Within r²SCAN, InAu4Sm (space group F-43m) is found to have a ΔH_f of -0.49 eV/atom.
Within r²SCAN, Co2MnH3 (space group Immm) is found to have a ΔH_f of 0.04 eV/atom.
Within r²SCAN, Ti2SnB (space group R-3m) is found to have a ΔH_f of -0.56 eV/atom.
D0a Ni3Mo was studied in r²SCAN, where its ΔH_f equals -0.05 eV/atom.
Within r2SCAN+D4, La2TeI2 (space group R-3m) is found to have a ΔH_f of -1.75 eV/atom.
Within GGA-PBE, CrCsBr3 (space group P6_3/mmc) is found to have a ΔH_f of -1.13 eV/atom.
Within r²SCAN, ReAu2Cl6 (space group Fm-3m) is found to have a ΔH_f of -0.25 eV/atom.
Within r2SCANh, BiLaOSe2 (space group P4/nmm) is found to have a ΔH_f of -1.94 eV/atom.